We ran MACE-MPA-0 (machine-learned potential) on a sheet of BiAs2Sb3Se4Te5 and found that its energy of mixing from Bi3Sb3Se4Te5 and As3Sb3Se4Te5 as such sheets is 7.993 meV/atom.